Crystal	Space group	Theory	Largest spin moment on one atom [μB]
NaCo2Ga3O8	Pmna	r²SCAN	3.030